{"compound": "trigonal SrCa₂Cl₆", "space_group": "P-31m", "method": "HSE06", "calculated minimum direct energy gap [eV]": 6.98, "calculated energy gap including spin-orbit interaction [eV]": 6.97}
{"compound": "tetragonal Mn₃Rh₄Si", "space_group": "I4/mmm", "method": "r2SCAN", "DOS at the Fermi level [per eV per atom]": 0.54}
{"compound": "monoclinic Li₂NpPuS₄", "space_group": "P2/m", "system": "237Np Mössbauer spectrum", "method": "r2SCAN", "isomeric shift of Np referred to NpAl₂ [mm/s]": 20}
{"compound": "triclinic C₂₀H₂₀O₆", "space_group": "P-1", "method": "r2SCAN+rVV10", "ΔH_f [eV per atom]": -0.27}
{"compound": "orthorhombic CuZnRhO₄", "space_group": "Imma", "method": "r2SCAN", "magnetic moment [μ_B/atom]": 0.29}
{"compound": "triclinic (H₃O)(HF)₃F", "space_group": "P-1", "method": "r2SCAN+rVV10", "energy above hull (E_hull) [meV per atom]": 0.0, "atomisation energy per atom [eV per atom]": 3.40, "theoretical density [g/cm^3]": 1.84}
{"compound": "monoclinic Rb₄Hg₂O", "space_group": "C2/m", "method": "r2SCAN", "Rb 4p electron count per atom (filled states)": 6.0, "E_F-referenced center of mass of the occupied Rb 4p partial DOS [eV]": -12.74, "Hg 5d electron count per atom (filled states)": 10, "E_F-referenced center of mass of the occupied Hg 5d partial DOS [eV]": -7.56, "O 2p electron count per atom (filled states)": 5.4, "E_F-referenced center of mass of the occupied O 2p partial DOS [eV]": -1.61}
{"compound": "monoclinic InZrSe₂", "space_group": "C2/m", "method": "r2SCAN+rVV10", "optical reflectivity R at 450 nm [%]": 36, "optical reflectivity R at 550 nm [%]": 41, "optical reflectivity R at 633 nm [%]": 38, "optical reflectivity R at 650 nm [%]": 37}
{"compound": "RbBiCrI6", "space_group": "C2", "method": "HSE06", "largest sphere-integrated Cr moment magnitude [μ_B]": 3.71}
{"compound": "orthorhombic TiW₄B₆", "space_group": "Cmmm", "method": "r2SCAN", "ΔH_f [eV per atom]": -0.57}
{"compound": "NiAgSn6", "space_group": "R-3", "method": "r2SCAN", "ε″ (interband, 3 eV)": 11, "ε″ (interband, 5 eV)": 3.1}
{"compound": "Ba3Ga2Ge2", "space_group": "Immm", "method": "r2SCAN", "remark": "metallic, and in good metals electrons carry most of the heat", "Wiedemann–Franz electronic thermal conductivity at 300 K [W/m·K]": 7.2, "B/G": 1.52, "longitudinal speed of sound [km s⁻¹]": 3.60, "transverse speed of sound [km s⁻¹]": 2.13, "mean sound velocity v_m [km s⁻¹]": 2.36, "Debye temp. [K]": 223, "κ_min [W/m·K]": 0.44}
{"compound": "orthorhombic cadmium telluride", "space_group": "Pmmn", "method": "r2SCAN+rVV10", "mean Bader charge on cadmium atoms [e]": 0.60, "mean Bader charge on tellurium atoms [e]": -0.60}
{"compound": "TiCuP", "space_group": "Pnma", "method": "r2SCAN", "volume [Å^3/atom]": 13.0}
{"compound": "rhombohedral Sc₃MgRh₄", "space_group": "R-3m", "method": "r2SCAN", "ω_p [eV]": 5.02, "√⟨v_F²⟩ [×10⁵ m/s]": 7.26, "λ × ρ_0 [×10⁻¹⁶ Ω m²]": 14.8, "smallest intraband plasma frequency [eV]": 5.00, "maximum plasma frequency [eV]": 5.05, "best-axis ρλ [×10⁻¹⁶ Ω m²]": 14.7}
{"compound": "Ba4Ta2O9", "space_group": "C2/c", "method": "r2SCAN", "calculated minimum direct energy gap [eV]": 4.12, "calculated energy gap including spin-orbit interaction [eV]": 3.96}